{"compound": "Heusler ScPd₂In", "method": "r2SCAN", "ΔHf [eV/atom]": -0.88}
{"compound": "SrO", "space_group": "P6₃/mmc, hexagonal", "method": "HSE06", "ΔHf [eV/atom]": -2.70, "measured": "SrO (Fm-3m): formation enthalpy -141.2 kcal/mol (heat of oxidation per mole of metal)"}
{"compound": "Zr₆Pb₄C₃", "space_group": "R3̄m, rhombohedral", "method": "r2SCAN", "ΔHf [eV/atom]": -0.70}
{"compound": "NaScZr₂N₄", "space_group": "R3̄m, rhombohedral", "method": "r2SCAN", "ΔHf [eV/atom]": -1.74}
{"compound": "Au6In5GeSe12", "space_group": "P1", "method": "r2SCAN", "ΔHf [eV/atom]": -0.40}
{"compound": "TaNb3Co2Si4", "space_group": "Pmm2", "method": "r2SCAN", "ΔHf [eV/atom]": -0.67}
{"compound": "PdGa₂Ir₃O₁₂", "space_group": "Cmmm, orthorhombic", "method": "r2SCAN", "ΔHf [eV/atom]": -1.14}
{"compound": "CaLaNiN", "space_group": "Cmcm, orthorhombic", "method": "r2SCAN", "ΔHf [eV/atom]": -0.76}